First-principles data

Within r2SCAN, the (0001) facet of Sc4PtZn2Ga (#166) (terminated by Sc over Pt) is found to have a work function of 2.78 eV. A tin–carbon defect pair (SnGa–CGa) in hexagonal gallium(III) nitride was studied in HSE06, where its net spin moment (charge +2) equals 0 μB and its net spin moment (charge 0) equals 0 μB. Interstitial Al in rutile SnO2 (P42/mnm) was studied in DD-RSH-CAM (remark: further charges may be stable), where its transition level below conduction band (+3/+2) equals 0.22 eV, its transition level below conduction band (+2/+1) equals 0.10 eV and its transition level below conduction band (+1/0) equals 0.03 eV. Within r2SCAN, a random mixed crystal of V3Si0.5Ir0.5 (#223) is found to have a volume of 13.1 Å³ per atom. Within r2SCAN with HSE06 band edges, a native copper interstitial (Cu_i) in chalcopyrite CuBSe2 (#122) is found to have a zero phonon line (hole capture at charge -1) of 1.62 eV, a relaxation energy (hole capture at charge -1) of 0.21 eV, a mean phonon energy (hole capture at charge -1) of 50 meV, a classical barrier to nonradiative capture (hole capture at charge -1) of 2.34 eV, an emission peak if radiative (hole capture at charge -1) of 1.41 eV and an emission width at 300 K (hole capture at charge -1) of 0.28 eV. Within r2SCAN with HSE06 band edges, copper on the magnesium site (CuMg) in CuMg2AlSe4 (#121) (remark: further charges may be stable) is found to have a unpaired electrons (charge 0) of 1 and a unpaired electrons (charge -1) of 0.00. A vacancy on the strontium sublattice (VSr) in SrCuScSe2S (#63) was studied in HSE06 (remark: further charges may be stable), where its transition level above valence band (-1/-2) equals 0.09 eV and its transition level below conduction band (-1/-2) equals 1.52 eV. Within r2SCAN+rVV10 with HSE06 band edges, Se vacancy in Ag2CdSnSeS3 (Cm) (in the growth that favours it most) (remark: further charges may be stable) is found to have a formation energy with Fermi level in mid gap of 1.56 eV. The (001) facet of Bi3NbO7 (#2) (terminated by half a plane of Bi over O, Bi and O, from the bulk band edges) was studied in r2SCAN, where its ionization potential equals 5.24 eV. The (110) facet of Mg2RuH6 (#225) (terminated by half a plane of H over Mg2RuH2) was studied in r2SCAN, where its filled surface states above valence top equals 0.52 eV and its tensile surface stress averaged over directions equals 0.0 N/m. Within r2SCAN with HSE06 band edges, a vacancy on the titanium sublattice (VTi) in full-Heusler Ru2TiSn (at the defect's most favorable μ limit) (remark: further charges may be stable) is found to have a formation energy with Fermi level in mid gap of -0.12 eV. Within r2SCAN with HSE06 band edges, a vacancy on the sulfur sublattice (VS) in CaB4S7 (#31) (at (0.12, 0.33, 0.47) on the 4b Wyckoff position) (remark: further charges may be stable) is found to have a unpaired electrons (charge +2) of 0.00, a unpaired electrons (charge 0) of 0.00, a unpaired electrons (charge -1) of 1 and a unpaired electrons (charge -2) of 0.00.